Calculated properties

rVV10 gives V$_3$S$_5$Se [No. 156] a density of states within about 0.2 eV of the Fermi energy of 0.466 states/eV per atom, a spin polarization near the Fermi level of -62.88 % and a maximum site-projected spin moment of 0.803 μ_B.
PBEsol gives RuCu2Al4 [I4/mmm] a lowest zone-centre optic mode frequency (negative when imaginary) of 63.39 cm⁻¹, a phonon resistivity ρ$_{ph}$ perpendicular to c at room temperature of 34.57 micro-ohm cm, a phonon contribution to the c-axis resistivity at room temperature of 30.25 micro-ohm cm, a total EPC strength λ of 0.666 and a 300 K electron mean free path of 4.093 nm.
AM05 predicts that HgHfF6 [R-3] (remark: doubtful: it relaxed to a cell whose proportions differ from the given one's by over 8%) has a reciprocal of the direction-averaged inverse hole effective mass of 2.323 mₑ.
PBEsol gives In4Sb3P [Cm] (+1% uniaxial strain along [001]) a lowest zone-centre optic mode frequency (negative when imaginary) of 26.57 cm⁻¹.
HSE06 gives MgY2O4 [Fd-3m] a formation energy from the elements of -3.29 eV/atom.
PBEsol predicts that NbVN2 [P3m1] has a formation energy from the elements of -0.91 eV/atom.
r2SCAN predicts that GdGa3O6 [C2/m] has a transverse elastic wave velocity in the polycrystal of 3.192 km/s and a Debye temperature derived from elastic moduli of 457.3 K.
TASK gives Ca$_3$BaH$_4$N$_4$ [No. 107] a reciprocal of the direction-averaged inverse hole effective mass of 1.142 mₑ.